Calculated properties

[r2SCAN+rVV10] unsupported 8-cation-layer HfO2 (011) slab cleaved from the centrosymmetric orthorhombic Pbcn phase, indexed on a 4.9 × 5.7 × 5.2 Å cell, with 3 H2O taken up on each face per 38 Å² cell (remark: not checked against measurements): interlayer spacing between cation layers 1 and 2 (numbered from the surface, averaged over both faces) = 1.905 Å, interlayer spacing between cation layers 2 and 3 (numbered from the surface, averaged over both faces) = 1.943 Å, interlayer spacing between cation layers 3 and 4 (numbered from the surface, averaged over both faces) = 1.931 Å, interlayer spacing between cation layers 4 and 5 (numbered from the surface, averaged over both faces) = 1.916 Å